crystal  space group  system  functional  remark  result
reaction MoBr4(g) + NH3(g) → MoN(s) + 1/2 Br2(g) + 3 HBr(g)  -  -  rev-vdW-DF2  this method missed its lab check, putting depositions too far uphill  electronic reaction energy 0.96 eV; reaction free energy with each gas at 1 bar (200 °C) -0.07 eV; reaction free energy with each gas at 1 bar (300 °C) -0.21 eV; reaction free energy with each gas at 1 bar (400 °C) -0.35 eV
4H-SiC  P63mc  Al on C's site, 4H polytype, hexagonal (h) C site, charge +3, 2 unpaired electrons, Al relaxed off the site, like an interstitial beside a vacancy, no free-carrier scattering, 1e20 defects/cm³, averaged over directions  r2SCAN + T-matrix and Boltzmann transport  this method missed its lab check on dopants that give free carriers; the defect's scattering is probably a little low; leaves out scattering by the defect's spin or reorientation  lattice thermal conductivity at 300 K (with only the defect's force-constant change) 158 W/(m K)
clean W(110) surface  -  band of the C-H stretch of CH bonded to two C and W (mixed with the C-H stretch of CH bonded to two C and two W; the 3rd highest in wavenumber of 3 such; one mode per cell) at the reacting site after the step aniline → NHPh* + H* (aniline dissociates at a bond to H), A_cell = 1.1 nm²  rev-vdW-DF2  not checked against measurements; the product may have lower forms  infrared intensity (per cell, field normal to the surface) 0.0 km/mol
ordered Hf₀.₅Zr₀.₅O₂  Pc  La–Si defect pair (LaHf–SiHf), polar orthorhombic phase, Hf and Zr in alternate (001) planes, charge 0, spin 1/2, about C1 symmetry, nucleus: O with 1 O at 2.09 Å, 1 Hf at 2.14 Å and 2 Zr at 2.17 to 2.26 Å, with the most spin  HSE06  a lower, rearranged state exists  isotropic ¹⁷O hyperfine coupling a -74.8 MHz; axial ¹⁷O hyperfine coupling b (A∥ = a + 2b) -100 MHz; quadrupole coupling eQVzz/h of ¹⁷O -10.3 MHz; field-gradient asymmetry η 0.21; net spin on the atom (in its Voronoi cell) 0.632 electrons; net s spin on the atom (in its PAW sphere) 0.013 electrons
vacancy-compensated Sr-doped Pca2₁ Hf₀.₅Zr₀.₅O₂, Sr on 3.12% of cation sites and vacancies on 1.56% of O sites  -  biaxially strained (+2%) (001) film, single Zr₁₆Hf₁₅SrO₆₃ SQS, coherent polarization reversal by exchange of the polar and nonpolar spacer layers  r2SCAN+rVV10  -  volume per cation site (at the transition state) 34.94 Å³; computed band gap (at the transition state) 4.01 eV
aqueous cleavage of the Si-H bond of Si(OH)-H on an edge of a ten-atom cage cut from silicon and capped with H, as on a (100) face (a cluster model of silicon) by F⁻ with NH4⁺  -  3 more waters included explicitly, 1 mol dm⁻³ etchant with its components already associated, proceeds associatively  LC-ωPBE-D3(BJ)/SMD//B3LYP-D4  this method missed its lab check  Gibbs energy of the reactant complex relative to the separated reactants (25 °C) 15.3 kJ/mol; Gibbs energy of the intermediate relative to the separated reactants (adduct, 25 °C) 40.5 kJ/mol; Gibbs energy of the second transition state relative to the separated reactants (Si-H breaks and H transfer, 25 °C) 78.5 kJ/mol; Gibbs energy of the product complex relative to the separated reactants (25 °C) -38.6 kJ/mol
indium zinc oxide (amorphous, 1 In per 1 Zn)  -  O atom (bonded to 2 In and 2 Zn; 2.54 Å from the defect) at an O vacancy holding one H (charge -1; as H on metal; the missing O was bonded to 1 In and 2 Zn; nearest metals Zn at 1.7 Å, In at 1.9 Å, Zn at 2.0 Å, Zn at 3.1 Å and Zn at 3.4 Å)  r²SCAN  not checked against measurements; a learned potential made the glass; it may ionize in a larger cell; metals trap two of the electrons, and in HSE06 such forms are almost never as stable as charge +1; without the cell's charged background, about 0.2 eV higher per unit of positive charge; with the core hole its sign may differ  initial-state O 1s binding-energy shift (relative to its element's mean in the defect-free film) 0.26 eV; initial-state O 1s binding-energy shift (relative to the same atom without the defect) -0.13 eV
the aqueous cleavage of the Ge-O bond of Ge(SiH3)3-OH (a cluster model of SiGe) by F⁻  -  3 further explicit waters, etchant at 1 mol/L, associative path  ωB97M-V/SMD//B3LYP-D4  this method missed its lab check; the change with temperature is unreliable; rough, as its top isn't a saddle  Gibbs energy barrier at 80 °C (largest rise from the reactants or any minimum reached first) 91.2 kJ/mol; log10 of the Eyring rate per bond in s⁻¹ (80 °C, 1 mol/L of etchant) -0.6
IrF5 adsorbed on Ir(100)  -  -  detailed balance with unit sticking on rev-vdW-DF2  this method missed its lab check on binding energies  log10 of the desorption rate constant in s⁻¹ (200 °C) -24.8; log10 of the desorption rate constant in s⁻¹ (300 °C) -17.3; log10 of the desorption rate constant in s⁻¹ (400 °C) -12.0
chlorine substituting for oxygen in amorphous indium gallium zinc oxide (In:Ga:Zn = 1:3:2)  -  where the removed O had bonds to Ga (1.85 Å), In (2.06 and 2.12 Å) and Zn (2.47 Å)  HISS  a learned potential made the glass; not checked against measurements; one site in one model  Fermi level, counted upwards from the conduction band minimum, at which the ion takes two electrons and parts into a neutral O vacancy and a distant ion (charge +1) -0.64 eV
a-Al₂O₃ functionalized with OH at 7.2 groups/nm²  -  intact adsorbed HexSH, 0.45 nm⁻² coverage  r2SCAN on r2SCAN+rVV10 geometries  one small patch, and a learned potential made the glass; the surface is metastable, as it has a lower form  shift of the vacuum level by the adsorbate (relative to the adsorbate-free surface) -0.32 eV
gallium zinc oxide (amorphous, 2 Ga per 1 Zn)  -  O atom (bonded to 1 Ga and 2 Zn; 3.33 Å from the defect) at interstitial H (charge +1; as a hydroxyl; nearest metals Ga at 2.3 Å, Ga at 2.5 Å, Ga at 2.5 Å, Ga at 2.7 Å and Zn at 2.8 Å)  r²SCAN  such values missed their lab check; a learned potential made the glass; includes a lasting rearrangement of the glass  quadrupole coupling C_Q of ¹⁷O 5.48 MHz; field-gradient asymmetry η 0.57
copper (Cu)  Fm3̄m  randomly placed Rh atoms on Cu sites, N_defects/N_sites = 12.0/100  r2SCAN on PBEsol geometries  -  density of states at the Fermi level 0.39 states/(eV atom)
indium nitride (InN)  P6₃mc  wurtzite  r²SCAN  -  lattice constant a 3.547 Å; lattice constant c 5.722 Å
Aurivillius-phase strontium bismuth tantalate  Cmc2₁  Ga substituting for Sr (GaSr)  r2SCAN with HSE06 band edges  this method missed its lab check  highest stable charge 1 e; lowest stable charge -1 e
reaction TiI4* → TiI3* + I* on Al-terminated γ-TiAl(110) precovered with 8.8 CH3 per nm²  -  lateral cell area: 1.37 nm²  rev-vdW-DF2  this method missed its lab check on clean surfaces' barriers; the surface itself rearranges; the layer rearranges into a lower form than its reference; the layer has a lower arrangement that the search missed; counts from the reactant's rearranged layer; the search may have missed a lower arrangement of the layer; may include a further rebuilding of the surface; the layer is metastable; DFT didn't follow the whole path  activation barrier from the adsorbed reactant 0.48 eV
tantalum diboride (TaB₂)  P6/mmm  Nb substituting for Ta (NbTa)  RPBE on r2SCAN geometries  not checked against measurements  solution energy (against bulk Nb and bulk Ta) -0.30 eV
gallium zinc oxide (amorphous, 5 Ga per 1 Zn)  -  O atom (of those within 4 Å) whose 1s level changes most at an O vacancy (charge +2)  LAK ΔSCF on r2SCAN geometries  not checked against measurements; a learned potential made the glass; some sites include a lasting rearrangement of the glass  scatter (1σ) of the core-level O 1s binding-energy shift (over 35 sites) 0.49 eV
GaN(101̄0) clean surface  -  reaction NH2N(CH3)2(g) → NH2* + N(CH3)2* (dissociative adsorption; NH2 goes to the N atom and N(CH3)2 to the Ga atom) at two top atoms that face each other across a trough (bare Ga and bare N), lateral cell area of 1.32 nm²  r2SCAN+rVV10  -  N-N distance at the transition state (a bond that the reaction forms) 1.91 Å; N-Ga distance at the transition state (a bond that the reaction forms) 1.98 Å; N-N distance at the transition state (a bond that the reaction breaks) 2.05 Å; lower bound on the transition state's imaginary frequency 383 cm-1
interstitial C near the interface of Al2O3 on 4H-SiC(0001)  -  5.4 Å into the 4H-SiC from interface 2, the C face, (000-1), of 4H-SiC against Al2O3, bonded to 1 C + 2 Si at charge +2, bonded to 4 Si at charge -2  HSE06  one site in one model; its depth differs with its charge; this method missed its lab check  transition level above valence band of amorphous Al2O3 (0/-1) 5.18 eV; transition level below conduction band of amorphous Al2O3 (0/-1) 0.26 eV
a shorted capacitor of polar (Pca21) HfO2 (001) between Mo(110) electrodes  -  8 cation planes thick, bcc Mo strained to fit the film, abrupt single-domain model, polarization counted from cubic fluorite, with 1/2 O removed for each outermost cation at its top interface, polarized away from the top interface  r2SCAN+rVV10  not checked against measurements  out-of-plane electric field in the film (negative if it opposes the polarization) 4.5 MV/cm
t-zirconium dioxide  -  Fe substituting for Zr (FeZr)  r2SCAN with HSE06 band edges  less sure for a partly filled d or f shell; the host's gap may be too narrow; this method missed its lab check  transition level above valence band (-1/-2) 3.83 eV; transition level below conduction band (-1/-2) 1.88 eV
reactant complex (RC) of the protolysis WO(OH)F₃(g) + H₂O(g) → WO(OH)₂F₂(g) + HF(g)  -  spin-zero state  ωB97X-D3(BJ)  -  H-F distance (bond that the reaction forms) 2.57 Å; H-F Mayer bond order (bond that the reaction forms) 0.00
one Sc atom on free-standing graphene with a six-atom hole (one ring) whose 6 rim atoms each carry one F  -  -  rev-vdW-DF2 on r2SCAN+rVV10 geometries  the same calculation in r2SCAN+rVV10 missed its lab check  energy relative to the free atom (at the transition state for passing through) -1.99 eV; energy relative to an adatom on the pristine sheet (at the transition state for passing through) -0.44 eV
a-In–Ga–Zn–O with cation ratio In:Ga:Zn = 2:3:1  -  O atom (of a hydroxyl; neighbours Ga at 2.00 Å (which has 5 O), In at 2.14 Å (6 O); H at 1.022 Å; 1.02 Å from the defect) at interstitial H (charge -1; as a hydroxyl; nearest metals In at 2.3 Å, Ga at 2.5 Å, Ga at 2.6 Å, Ga at 2.7 Å and Zn at 3.0 Å)  LAK ΔSCF on r2SCAN geometries  a learned potential made the glass; metals trap two of the electrons, and in HSE06 such forms are almost never as stable as charge +1; includes a lasting rearrangement of the glass; without the cell's charged background, about 0.2 eV higher per unit of positive charge  core-level O 1s binding-energy shift (relative to its element's mean in the defect-free film) 0.03 eV
one Cl atom interacting with a free-standing 1H-WS₂ monolayer containing one V_S on its top face  -  where it lands from above  r2SCAN+rVV10  -  harmonic wavenumber of the guest with the sheet held still (highest mode) 275 cm-1; harmonic wavenumber of the guest with the sheet held still (2nd highest mode) 261 cm-1; harmonic wavenumber of the guest with the sheet held still (3rd highest mode) 194 cm-1
Sb2Te3  -  recoiling Sb atom, tetradymite structure, bonded to 6 Te, 140-atom cell at 0 K, at r2SCAN+rVV10's lattice, kicked about 3° off the line of one of its bonds, away from that neighbour, 3° from pointing at a bonded neighbour, 127° from the c axis, on a line that passes 0.2 Å from the Te atom 3.2 Å ahead  r2SCAN molecular dynamics  not checked against measurements  energy stored in the relaxed damage (after a recoil of 22.6 eV) 3.05 eV; energy stored in the relaxed damage (after a recoil of 24.8 eV) 3.36 eV
aqueous conversion of [Ca(C10H12N2O8)(H2O)2]²⁻ (dodecahedral, singlet, ligand bound by 2 amine N and 4 carboxyl O) to [Ca(C10H12N2O8)(H2O)]²⁻ (pentagonal bipyramidal, singlet, ligand bound by 2 amine N and 4 carboxyl O)  -  balanced by liquid water; ligand, in any protonation state: ethylenediaminetetraacetate  PBE0-D3(BJ)/SMD//B3LYP-D4 with no outer waters  not checked against measurements  standard Gibbs energy change at 25 °C -3.4 kJ/mol
the gas-phase oxidative addition NbHCp2 + NH3 → NbH2(NH2)Cp2  -  -  transition-state theory with Eckart tunneling on r2SCAN-D4//ωB97X-D3(BJ)  the same calculation in ωB97M-V missed its lab check on rates; needs a change of spin, so may be far slower; another path, which needs no crossing of spins, may set the rate; may be far slower at low pressure  log10 of the rate constant in cm³ molecule⁻¹ s⁻¹ (100 °C, singlet path, high-pressure limit) -19.3; log10 of the rate constant in cm³ molecule⁻¹ s⁻¹ (200 °C, singlet path, high-pressure limit) -18.2; log10 of the rate constant in cm³ molecule⁻¹ s⁻¹ (300 °C, singlet path, high-pressure limit) -17.5; log10 of the rate constant in cm³ molecule⁻¹ s⁻¹ (400 °C, singlet path, high-pressure limit) -16.9
antipolar orthorhombic Pbca HfO₂ with a gadolinium cation fraction of 6.25% and a compensating oxygen-vacancy concentration of 1.56% of O sites  -  epitaxial constraint: polar phase (001), biaxial strain -2%, orientation of lowest energy for this phase, 1 SQS, Hf₃₀Gd₂O₆₃  PBEsol  not checked against measurements  shortest edge of the pseudocubic cell 4.935 Å; middle edge of the pseudocubic cell 5.142 Å; longest edge of the pseudocubic cell 5.251 Å
sixfold-coordinated site on the α-AlF₃ (011̄2) surface  -  ligand transfer F* + SiBr4 → Br* + SiFBr3, which hands Br to a top Al atom (originally bonded to 6 F), A = 1.92 nm² per surface cell  rev-vdW-DF2//r2SCAN+rVV10  r2SCAN+rVV10 missed its lab check on barriers; a more strongly bound state lies off this path; the saddle may be that of another motion  overall barrier (largest rise from any state to a later one, desorption included) 0.45 eV
a regular Si-Si bond near the interface of SiO2 on relaxed Si0.5Ge0.5(001)  -  0.7 Å into the Si0.5Ge0.5 from interface 2, total charge 0, reaction: Si-Si + HF → Si-F + H-Si  RPBE  one path at one site in one model; not checked against measurements  energy of the initial state relative to the neutral site alone and HF in the gas 0.55 eV; energy of the transition state relative to the neutral site alone and HF in the gas 1.93 eV; energy of the final state relative to the neutral site alone and HF in the gas 0.46 eV